{"compound": "orthorhombic Bi1 O6 Sb2 Zr6", "space_group": "No. 69", "method": "DFT-r2SCAN", "mean distance from Sb to its 22 nearest neighbours [Å]": 3.432}